Calculated properties

Compound, Space group, Case, Method, Remark, Result
trigonal CoPdSb2 (10-10) surface, P-3m1, 13.7 Å film, PET-OMat-S (machine-learned potential), -, surface energy 0.77 J/m2
stannite Cu2ZnGeS4, I-42m, "Cd substituting for Zn, 1 in 5", HSE, doubtful: it includes the strain energy of another functional's geometry, substitution energy 0.40 eV
NbRh3, Pm-3m, "(311) surface, 3.5 Å film", r²SCAN, -, mean distance to the nearest neighbour 2.514 Å; distance between the film's outermost nuclei 2.323 Å; shortest distance between two atoms 2.427 Å
Cr2As, P4/nmm, "(001) surface, 18.7 Å film", TASK, doubtful, net moment 1.07 μB/atom
PbCO2Cl, C2/m, "I substituting for Cl, 1 in 8", GGA-PBEsol, -, substitution energy 0.89 eV
RbLiSnBr6, P312, -, r²SCAN, -, energy of formation -1.39 eV/atom
V2CuGa, P21/m, "(010) surface, 9.4 Å film", r²SCAN+SOC, -, density of states within about 0.2 eV of the Fermi level 0.669 states/eV per atom
monoclinic Tb3Y2Ru2O12, C2/m, -, GGA-PBEsol, -, volume 12.6 Å³/atom
Ca2RhF8, C2/m, "(001) surface, 12.7 Å film", vdW-DF2, -, density of states within about 0.2 eV of the Fermi level 0.546 states/eV per atom; spin polarisation near the Fermi level -97.57 %; largest spin moment on one atom 0.653 μB
In4Ga4P3As5, P3m1, "neutral Ga interstitial, 48-atom cell, from the pure elements", HSE, -, defect formation energy 2.30 eV
monoclinic Ga2Al3P3Sb2, Cm, "magnesium-for-gallium substitution (site 1 of 2), 1 in 6", HSE, -, calculated widest gap near the Fermi level 1.176 eV; calculated gap between filled and empty levels 0.000 eV
monoclinic Cu2SiS3, Cc, "(010) surface, 16.6 Å film", MGGAC, -, electron affinity 4.66 eV